Calculated properties

compound; theory; shortest distance across the interface [Å]; interfacial dipole [eV]
hexagonal Cd (0001)/hexagonal CdSe (0001)A junction; r2SCAN+rVV10; 2.99; -0.52
tetragonal TaTe4 (100)/monoclinic V2O5 (001) junction; r2SCAN+rVV10; 3.18; -2.40